First-principles data

the second transition state in the aqueous cleavage of the Si-Sb bond of Si(OH)3-SbH2 (a cluster model of antimony-doped silicon) by HF2⁻ (3 further explicit waters, etchant at 1 mol/L, associative path; at this point: Si-Sb breaks) was studied in ωB97M-V/SMD//B3LYP-D4, where its Si-Sb Wiberg bond order (bond to the leaving group) equals 0.41, its intrinsic atomic orbital charge on the central Si equals 1.82 e and its intrinsic atomic orbital charge on the leaving Sb equals -0.37 e.